Calculated properties

With r²SCAN with HSE06 band edges, we obtain for Zr on Y's site in Sr6YAl(BO3)6 [R-3] (in the growth that favours it most) a formation energy with Fermi level in mid gap of -0.85 eV.

Calculations on a Ca-on-In antisite in CaIn₂S₄ [Cccm] (in the growth that favours it most) with r²SCAN with HSE06 band edges yield a formation energy with Fermi level in mid gap of 1.05 eV.

With r²SCAN with HSE06 band edges, we obtain for a Sb vacancy defect in arsenopyrite-type RuSbTe (in the growth that favours it most) a formation energy with Fermi level in mid gap of 2.83 eV.

With r²SCAN with HSE06 band edges, we obtain for a Se vacancy defect in 4M-YSeF (site 2e at 0.16 0.25 0.99, in the growth that favours it most) (remark: further charges may be stable) a formation energy with Fermi level in mid gap of 0.71 eV.